Calculated properties

Calculations on pyridine* on clean Pt(111) (undissociated, 0.94 molecules/nm²) with vdW-DF2 yield a shortest bond from adsorbate N to surface Pt of 2.17 Å.